{"compound": "SrCrSi", "space_group": "P4/nmm, no. 129", "method": "r2SCAN meta-GGA", "net magnetic moment μ [Bohr magnetons per atom]": 0.00}
{"compound": "Ga₂Ge₃N₄", "space_group": "P1, no. 1", "method": "r2SCAN meta-GGA", "net magnetic moment μ [Bohr magnetons per atom]": 0.00}
{"compound": "Sr₂ZnCoO₄", "space_group": "Pmc2₁, no. 26", "method": "HSE06 hybrid DFT", "net magnetic moment μ [Bohr magnetons per atom]": 0.00}
{"compound": "Hf₂Ni₉Sn", "space_group": "P3̄m1, no. 164", "method": "DFT (PBEsol)", "net magnetic moment μ [Bohr magnetons per atom]": 0.00}
{"compound": "Co₃NiSn₂", "space_group": "P3̄m1, no. 164", "method": "r2SCAN meta-GGA", "net magnetic moment μ [Bohr magnetons per atom]": 0.83}
{"compound": "Hf₂Ge", "space_group": "I4/mcm, no. 140", "method": "r2SCAN meta-GGA", "net magnetic moment μ [Bohr magnetons per atom]": 0.00}
{"compound": "RuV₂O₅", "space_group": "C2, no. 5", "method": "r2SCAN+U", "net magnetic moment μ [Bohr magnetons per atom]": 0.31}
{"compound": "alpha-B₂O₃", "space_group": "P3₁21, no. 152", "method": "PBE0", "net magnetic moment μ [Bohr magnetons per atom]": 0.00}
{"compound": "Co3Zn", "space_group": "Pm-3m", "method": "r2SCAN meta-GGA", "net magnetic moment μ [Bohr magnetons per atom]": 1.31}
{"compound": "MgFe₃AlZrO₉", "space_group": "P3c1, no. 158", "method": "r2SCAN meta-GGA", "net magnetic moment μ [Bohr magnetons per atom]": 0.00}
{"compound": "KNa₁₃LaTcSi₄O₂₀", "space_group": "I4̄, no. 82", "method": "r2SCAN meta-GGA", "net magnetic moment μ [Bohr magnetons per atom]": 0.00}
{"compound": "Na₃HfWO₅", "space_group": "C2/m, no. 12", "method": "r2SCAN+U", "net magnetic moment μ [Bohr magnetons per atom]": 0.00}
{"compound": "Bi2WO5(O2)", "space_group": "Pca21", "method": "r2SCAN+rVV10", "net magnetic moment μ [Bohr magnetons per atom]": 0.00}
{"compound": "MgHfN₂", "space_group": "I4₁/amd, no. 141", "method": "r2SCAN meta-GGA", "net magnetic moment μ [Bohr magnetons per atom]": 0.00}
{"compound": "Ag₂Bi₄Se₇", "space_group": "R3̄m, no. 166", "method": "r2SCAN+D4", "net magnetic moment μ [Bohr magnetons per atom]": 0.00}
{"compound": "VBe12", "space_group": "I4/mmm", "method": "r2SCAN meta-GGA", "net magnetic moment μ [Bohr magnetons per atom]": 0.00}
{"compound": "NiPd₄Hg₃", "space_group": "P4/mmm, no. 123", "method": "r2SCAN meta-GGA", "remark": "the magnetic order is undecided", "net magnetic moment μ [Bohr magnetons per atom]": 0.00}
{"compound": "LaScHfO₅", "space_group": "P2₁/c, no. 14", "method": "r2SCAN meta-GGA", "net magnetic moment μ [Bohr magnetons per atom]": 0.00}
{"compound": "Ir₂SiO₇", "space_group": "R3̄m, no. 166", "method": "r2SCAN+rVV10", "net magnetic moment μ [Bohr magnetons per atom]": 0.00}
{"compound": "SrLa₂ZnO₅", "space_group": "P42₁2, no. 90", "method": "r2SCAN meta-GGA", "net magnetic moment μ [Bohr magnetons per atom]": 0.00}
{"compound": "LiGe", "space_group": "R3̄m, no. 166", "method": "r2SCAN meta-GGA", "net magnetic moment μ [Bohr magnetons per atom]": 0.00}
{"compound": "SrV₂O₄Se₂", "space_group": "P2₁, no. 4", "method": "r2SCAN meta-GGA", "remark": "the magnetic order is undecided", "net magnetic moment μ [Bohr magnetons per atom]": 0.22}
{"compound": "CrSi2", "space_group": "I4/mmm", "method": "r2SCAN meta-GGA", "net magnetic moment μ [Bohr magnetons per atom]": 0.00}
{"compound": "ScPt2Ga4", "space_group": "R-3m", "method": "r2SCAN meta-GGA", "net magnetic moment μ [Bohr magnetons per atom]": 0.00}